Simulation summary

* Ag₆ZnGa (space group P6̄m2, hexagonal): DFT-r2SCAN E_form 0.00 eV atom⁻¹
* Cr₂Pd₃Pt₅ (space group Pm, monoclinic), FM state: r²SCAN+rVV10 E_form -0.18 eV atom⁻¹
* Pb₃HgS₄ (space group P4̄3m, cubic): DFT-r2SCAN E_form -0.34 eV atom⁻¹
* Ag₇Ga₃ (space group C2/m, monoclinic): DFT-r2SCAN E_form 0.02 eV atom⁻¹
* Ca₂HfMoO₆ (space group Fm3̄m, cubic): DFT (LDA) E_form -3.23 eV atom⁻¹
* YTi₂Co₂ (space group I4/mmm, tetragonal): MACE-MPA-0 (machine-learned potential) E_form -0.32 eV atom⁻¹
* Hf₂TiGe₂ (space group P4/mbm, tetragonal): DFT-r2SCAN E_form -0.75 eV atom⁻¹
* Mn₂AlPt (space group P4/mmm, tetragonal): DFT-r2SCAN (remark: not the ground state) E_form -0.62 eV atom⁻¹
* MnNiTe (space group R3m): OFR2 (remark: doubtful: it includes the strain energy of another functional's geometry) E_form -0.19 eV atom⁻¹
* MnPd5 (space group Amm2): DFT-HSE06 (remark: doubtful: it includes the strain energy of another functional's geometry) E_form -0.34 eV atom⁻¹
* TiZr₅C₆ (space group C2/m, monoclinic): DFT-HSE06 (remark: doubtful: it includes the strain energy of another functional's geometry) E_form -0.97 eV atom⁻¹
* ZnAl₂GeN₄ (space group Pm, monoclinic): MACE-MPA-0+D3(BJ) (machine-learned potential) E_form -0.90 eV atom⁻¹
* HfZr₂N₃ (space group P2₁/m, monoclinic): DFT-HSE06 E_form -1.83 eV atom⁻¹
* Bi₂Si₂O₇ (space group C2/m, monoclinic): DFT-r2SCAN E_form -2.28 eV atom⁻¹
* Rh3Zn2Sb (space group P-3m1): mBEEF (remark: doubtful: it includes the strain energy of another functional's geometry) E_form -0.50 eV atom⁻¹
* Bi₃S₃O₂ (space group I4/mmm, tetragonal): DFT (LDA) E_form -1.02 eV atom⁻¹